At the r2SCAN+rVV10 level, MgSiAsP (Pmc2_1) shows a calculated band gap of 0.99 eV.